Computed values

| Crystal | Symmetry | Theory | Remark | Energy difference ΔE with respect to the I41md ordered configuration [meV per atom] |
|---|---|---|---|---|
| ZrSnO4 | Pmm2 | AM05 | doubtful: it includes the strain energy of another functional's geometry | -14.76 |
| GeSnC | P2/c, #13 | DFT (PBEsol) | - | -91.54 |
| IrAlO4 | Cmmm | HSEsol | doubtful: it includes the strain energy of another functional's geometry | 63.63 |